Compound & Symmetry & System & Theory & Remark & Result \\
\hline
V₃W₆Cr₂ & C2/m & - & PET-OMat-S (machine-learned potential) & without LO-TO splitting & top zone-centre optical mode 306 cm-1 \\
CsK₅S₆ & Amm2 & - & r²SCAN & - & electron band mass 0.52 m_0 \\
Y₂RhSi₂ & C2/m & Pt_Rh defect, 1 in 6 & r²SCAN & - & substitution energy -0.4 eV \\
Y₂ZnIn(110) & Fm3̄m & 12.8 Å film & MACE-MPA-0 (machine-learned potential) & - & surface energy σ 1.0 J/m² \\